We ran r2SCAN+rVV10 on a W atom (bonded to 6 F, and to Rh of the surface) of intact adsorbed WF6 on clean Rh(111) (coverage 1.01 per nm²) and found that its minimum bond distance r_min(W–F) is 1.87 Å, its longest W–F bond is 2.07 Å, its W–Rh bond length to the surface is 2.35 Å and its vertical position with respect to the top non-H surface atom prior to adsorption is 2.4 Å.
When a Zn atom (neighbours O at 1.89 and 1.95 Å; nearest metal Ga at 3.13 Å; 1.92 Å from the defect) with the most spin in its sphere at an O vacancy (charge +1; the missing O was bonded to 2 In and 1 Zn; nearest metals Zn at 1.9 Å, In at 2.3 Å, In at 2.5 Å, Ga at 3.1 Å and Ga at 3.8 Å) in low-density a-InGaZnO₄ model with ρ = 5.24 g·cm⁻³ is calculated with r2SCAN meta-GGA (remark: not checked against measurements; a learned potential made the glass; the isotropic part lacks core polarization; this form is never the stable one in HSE06), the ⁶⁷Zn Fermi contact coupling constant is 564 MHz, the principal ⁶⁷Zn HFCC (smallest in magnitude) is 554 MHz, the zinc-67 principal hyperfine parameter A of intermediate magnitude is 555 MHz and the principal ⁶⁷Zn HFCC (largest in magnitude) is 582 MHz.